First-principles data

Task: estimate the r2SCAN+rVV10 result for the reaction OH* + EtOH → OEt* + H2O (EtOH = ethanol) on methylated amorphous SiO2 (a model of SiOCH), with 2.8 Si-CH3 and 1.4 OH per nm² (1.45 nm² cell) (remark: one patch of a glass that a learned potential made; the slab may have a lower form).
Answer: d_Si-O (new bond, product state) 1.61 Å